{"formula": "Ti₂Hf(10-11)", "sg": "P6/mmm, no. 191", "xc": "DFT (r2SCAN)", "surface energy per unit area [J/m²]": 2.00}
{"formula": "RhAlSi", "sg": "P21/m", "case": "(011) surface", "xc": "DFT (r2SCAN)", "surface energy per unit area [J/m²]": 1.18}
{"formula": "Sc₅Te₈(100)", "sg": "C2/m, no. 12", "xc": "r2SCAN+rVV10", "surface energy per unit area [J/m²]": 0.59}
{"formula": "Al₃TaZr₄(211)", "sg": "I4/mcm, no. 140", "xc": "DFT (r2SCAN)", "surface energy per unit area [J/m²]": 1.98}
{"formula": "Ir₅Mg₂SiB₂(100)", "sg": "P4/mbm, no. 127", "xc": "DFT (r2SCAN)", "surface energy per unit area [J/m²]": 2.31}
{"formula": "Sc5Co2Ir", "sg": "I4/mcm", "case": "(111) surface", "xc": "DFT (r2SCAN)", "surface energy per unit area [J/m²]": 1.42}
{"formula": "Bi₅MgLa₃(0001)", "sg": "P6₃/mcm, no. 193", "xc": "r2SCAN+rVV10", "surface energy per unit area [J/m²]": 0.71}
{"formula": "Ag2Ga2Te3Se", "sg": "C2", "case": "(20-1) surface", "xc": "r2SCAN+rVV10", "surface energy per unit area [J/m²]": 0.45}
{"formula": "Ta3Co", "sg": "Pm-3n", "case": "(321) surface", "xc": "DFT (r2SCAN)", "surface energy per unit area [J/m²]": 2.86}
{"formula": "Cu2MgO3", "sg": "Pmmn", "case": "(031) surface", "xc": "DFT (r2SCAN)", "surface energy per unit area [J/m²]": 1.11}
{"formula": "GaMg₆NaO₈(112)", "sg": "P4/mmm, no. 123", "xc": "DFT (r2SCAN)", "surface energy per unit area [J/m²]": 2.27}
{"formula": "PaKO₃(100)", "sg": "Pm-3m, no. 221", "xc": "DFT (r2SCAN)", "remark": "may be polar", "surface energy per unit area [J/m²]": 1.43}